{"formula": "Au2NiAg", "sg": "F-43m", "xc": "GGA-PBEsol", "lowest zone-center optical phonon frequency (negative if imaginary) [cm^-1]": 124.7}